Q: What does rev-vdW-DF2 give for the reaction RuH* → Ru* + H* on Ru/Si-terminated CsCl-type RuSi(110)?
A: The Ru-H bond length in the transition state (breaking bond) is 2.03 Å, the abs(ν_imag) at the TS, rigid slab is 105 1/cm, the q_Bader(ads) at the TS is -0.77 e and the ZPE difference between transition state and initial state is -0.08 eV.

Task: estimate the rev-vdW-DF2 result for the surface reaction RuH₂(PF₃)₄* + H* → RuH(PF₃)₄* + H₂* on the Al-terminated RuAl(100) surface.
Answer: Ru-H bond length in the transition state (breaking bond) 1.73 Å, H–H separation in the transition state for the incipient bond 1.40 Å, abs(ν_imag) at the TS, rigid slab 47 1/cm, q_Bader(ads) at the TS -1.09 e and ZPE difference between transition state and initial state -0.05 eV

Q: What does rev-vdW-DF2 give for the reaction RuH* → Ru* + H* on Ru(0001)?
A: The Ru-H bond length in the transition state (breaking bond) is 1.91 Å, the abs(ν_imag) at the TS, rigid slab is 307 1/cm, the q_Bader(ads) at the TS is -0.18 e and the ZPE difference between transition state and initial state is -0.05 eV.